First-principles data

Task: estimate the r²SCAN result for rhombohedral Mg-Y-Au-Zn compound MgYAu4Zn2 [R-3m].
Answer: cell volume per atom 18.3 Å^3/atom

Q: What does GGA-PBEsol give for Sn substituting for Ga (Sn_Ga) (site 5 of 6) in trigonal Ga6N4PAs [P3m1] (1-in-18 replacement)?
A: The substitution energy E_sub is 1.41 eV.

Q: What does r²SCAN give for Mo substituting for Mg (Mo_Mg) (4-fold site) in low-pressure magnesium boron nitride (1-in-24 replacement) (remark: doubtful: differences from other cells or methods may come from unequal k-meshes, smearings or other settings)?
A: The maximum spin magnetic moment on a single atom is 0.931 Bohr magnetons.

Q: What does DFT-LDA give for the (10-11) surface of LaCu2P2 [P-3m1] (12.1 Å film)?
A: The work function φ is 4.34 eV.

Task: estimate the r²SCAN result for Ge2BiSbSe5 [Cm] (remark: doubtful: the cell and its end members may not have kept one structure).
Answer: mixing energy relative to Ge2Bi2Se5 and Ge2Sb2Se5 in the Cm structure -1.281 meV/atom

Q: What does GGA-PBEsol give for P substituting for B (P_B) in AlB2-type niobium diboride (1-in-16 replacement)?
A: The electronic DOS in a window of about ±0.4 eV centered on the Fermi energy is 0.379 states/eV per atom.

Task: estimate the r²SCAN result for Zn substituting for Al in Ba2AlSbO6 [Fm-3m] (1 in 4).
Answer: substitution energy E_sub 5.45 eV

Q: What does MS1 give for Sb substituting for Te (site 7 of 8) in NbWMo2Te8 [Pm] (1 in 32)?
A: The electronic DOS in a window of about ±0.4 eV centered on the Fermi energy is 0.344 states/eV per atom.